crystal; case; theory; remark; result
thermal ALD of MoSi₂ by sequential Mo(C₆H₆)₂, then SiHCl₃, then H₂ exposures on Mo/Si-terminated tetragonal-phase MoSi₂(110); doses: 10 Pa for 2 s then 100 Pa for 10 s then 100 Pa for 10 s, with 5 s purges; a mean-field microkinetic model on RPBE//rev-vdW-DF2 (worse than guessing on published processes); "this model missed its lab check; the model has no sink for the precursor's carbon, so any that stays limits growth; some by-products' volatility is assumed; no growth of MoSi2; that may be false, as this functional puts deposition too far uphill"; "net growth per cycle (GPC) of Mo at 100 °C 0.00 atoms/nm²; net growth per cycle (GPC) of Si at 100 °C 0.00 atoms/nm²; net growth per cycle (GPC) of Mo at 200 °C 0.00 atoms/nm²; net growth per cycle (GPC) of Si at 200 °C 0.00 atoms/nm²; net growth per cycle (GPC) of Mo at 300 °C 0.00 atoms/nm²; net growth per cycle (GPC) of Si at 300 °C 0.00 atoms/nm²"
thermal (plasma-free) ALD of Mo on Mo(111), MoO₂I₂ + CH₃OH chemistry; doses: 10 Pa for 2 s then 100 Pa for 10 s, with 5 s purges; a mean-field microkinetic model on rev-vdW-DF2 (worse than guessing on published processes); "this model missed its lab check; a real surface may go on oxidising; no growth of Mo, with solid MoO2 favoured; that may be false, as this functional puts deposition too far uphill; the precursor alone deposits more if its residues can form a compound"; net growth per cycle (GPC) of Mo at 400 °C 0.00 atoms/nm²
thermal ALD of Mo5Si3 on Si-terminated Mo5Si3(110) from Mo(CO)6, then SiH4, then H2; doses: 10 Pa for 2 s then 100 Pa for 10 s then 100 Pa for 10 s, with 5 s purges; a mean-field microkinetic model on rev-vdW-DF2 (worse than guessing on published processes); "this model missed its lab check; growth from the precursor alone may be false; the model has no sink for the precursor's carbon, so any that stays limits growth; no growth of Mo5Si3, with solid SiC favoured; that may be false, as this functional puts deposition too far uphill"; "net growth per cycle (GPC) of Mo at 100 °C 0.00 atoms/nm²; net growth per cycle (GPC) of Si at 100 °C 0.00 atoms/nm²; net growth per cycle (GPC) of Mo at 200 °C 0.00 atoms/nm²; net growth per cycle (GPC) of Si at 200 °C 0.00 atoms/nm²"